Calculated properties

When interstitial H near the interface of SiO2 on the polar faces of 4H-SiC (0.3 Å into the amorphous SiO2 from interface 2, the C face, (000-1), of 4H-SiC against SiO2, bonded to 1 C + 1 Si at charge +1, bonded to 1 Si at charge -1) is calculated with TASK (remark: one site in one model; not converged with the cell's size; its depth differs with its charge; the same calculation in HSE06 missed its lab check), the Fermi level above the 4H-SiC VBM at which charge states 0 and -1 have equal formation energy is 1.89 eV.